First-principles data

| Formula | Case | Method | Remark | log10 k_fwd (s⁻¹) at 200 °C | log10 k_fwd (s⁻¹) at 300 °C | log10 k_fwd (s⁻¹) at 400 °C | log10(k_rev/s⁻¹) at 300 °C, per site at unit coverages |
|---|---|---|---|---|---|---|---|
| CH2C* dissociation to CHC* + H* at the (10-15) surface of ruthenium | - | harmonic transition-state theory on rev-vdW-DF2 | this method missed its lab check on barriers | 11.0 | 11.4 | 11.6 | 6.1 |
| reaction Co(tmeda)* → Co(CH3N(CH2)CH2CH2N(CH3)CH3)* + H* on Al/Co-terminated CoAl(110) | tmeda: tetramethylethylenediamine | harmonic transition-state theory on rev-vdW-DF2 | this method missed its lab check on barriers; the program warned about an electronic state | 4.5 | 5.9 | 6.9 | 4.7 |